Calculated properties

rhombohedral Bi2 Ca1 Hf1 O6 (R3, No. 146) / PBEsol / formation energy: -2.30 eV/atom